Calculated properties

bare Cu(100), reaction HfCl4 → HfCl3* + Cl* at a full inhibitor layer of aniline (bound by aniline → C6H6N* + ½ H2; 3.9 per nm²), 1.01 nm² cell by optB88-vdW//r2SCAN+rVV10 (remark: not checked against measurements; the inhibitors move aside, over an unknown barrier) → ΔE$_{r}$ for forming the adsorbed products from the non-interacting reactants -0.63 eV